[r2SCAN] symmetrical tilt grain boundary (10-15)[1-210] in hcp rhenium (remark: may depend on the cell's size): r_void,max (void center to nearest nucleus) = 2.04 Å